DFT results

r2SCAN meta-GGA predicts that Nb3W2Mo3 in Immm has a rigidity modulus of 108 GPa, an elastic modulus (E) of 282 GPa, a transverse contraction ratio of 0.31, a ρ_calc of 11.8 g/cm^3, a hydrostatic bulk modulus of 246 GPa and a universal anisotropy factor A_U of 0.34.